1. TlCaSeI (space group R3m): r²SCAN + SOC valence spin splitting 10 meV, valence spin splitting coefficient α 0.22 eV Å, conduction spin splitting 510 meV
2. 2H-AgCoO2 (space group P63/mmc): r²SCAN + SOC valence spin splitting 0.00 meV, valence spin splitting coefficient α 0.00 eV Å, conduction spin splitting 0.00 meV, conduction spin splitting coefficient α 0.00 eV Å
3. LiTlPbF4 (space group P21/m): r²SCAN + SOC valence spin splitting 0.00 meV, valence spin splitting coefficient α 0.00 eV Å, conduction spin splitting 0.00 meV, conduction spin splitting coefficient α 0.00 eV Å
4. BiHgF5 (space group C2/c): r²SCAN + SOC valence spin splitting 0.00 meV, valence spin splitting coefficient α 0.00 eV Å, conduction spin splitting 0.00 meV, conduction spin splitting coefficient α 0.00 eV Å
5. TlPb2TaO6 (space group C2/m): r²SCAN + SOC valence spin splitting 0.00 meV, valence spin splitting coefficient α 0.00 eV Å, conduction spin splitting 0.00 meV, conduction spin splitting coefficient α 0.00 eV Å
6. C15H15NO4 (space group P-1): r²SCAN + SOC valence spin splitting 0.00 meV, valence spin splitting coefficient α 0.00 eV Å, conduction spin splitting 0.00 meV, conduction spin splitting coefficient α 0.00 eV Å
7. Na6MgF8 (space group Fm-3m): r²SCAN + SOC valence spin splitting 0.00 meV, valence spin splitting coefficient α 0.00 eV Å, conduction spin splitting 0.00 meV, conduction spin splitting coefficient α 0.00 eV Å
8. CoAlO3 (space group R-3): r²SCAN + SOC valence spin splitting 0.00 meV, valence spin splitting coefficient α 0.00 eV Å, conduction spin splitting 0.00 meV, conduction spin splitting coefficient α 0.00 eV Å
9. LiBaP (space group P-6m2): r²SCAN + SOC valence spin splitting 0.00 meV, conduction spin splitting 0.00 meV
10. Tl3SrZn2F9 (space group P-3m1): r²SCAN + SOC valence spin splitting 0.00 meV, valence spin splitting coefficient α 0.00 eV Å, conduction spin splitting 0.00 meV, conduction spin splitting coefficient α 0.00 eV Å
11. KSr2BiF8 (space group I4/mmm): r²SCAN + SOC valence spin splitting 0.00 meV, valence spin splitting coefficient α 0.00 eV Å, conduction spin splitting 0.00 meV, conduction spin splitting coefficient α 0.00 eV Å
12. YSCl (space group Pmmn): r²SCAN + SOC valence spin splitting 0.00 meV, valence spin splitting coefficient α 0.00 eV Å, conduction spin splitting 0.00 meV, conduction spin splitting coefficient α 0.00 eV Å
13. Mg3ZnCl8 (space group R-3m): r²SCAN + SOC valence spin splitting 0.00 meV, valence spin splitting coefficient α 0.00 eV Å, conduction spin splitting 0.00 meV, conduction spin splitting coefficient α 0.00 eV Å
14. AcTeCl (space group Pnma): r²SCAN + SOC valence spin splitting 0.00 meV, valence spin splitting coefficient α 0.00 eV Å, conduction spin splitting 0.00 meV, conduction spin splitting coefficient α 0.00 eV Å
15. RbLiRe2O8 (space group C2/m): r²SCAN + SOC valence spin splitting 0.00 meV, valence spin splitting coefficient α 0.00 eV Å, conduction spin splitting 0.00 meV, conduction spin splitting coefficient α 0.00 eV Å
16. CsK3Tl2Cl6 (space group C2/m): r²SCAN + SOC valence spin splitting 0.00 meV, valence spin splitting coefficient α 0.00 eV Å, conduction spin splitting 0.00 meV, conduction spin splitting coefficient α 0.00 eV Å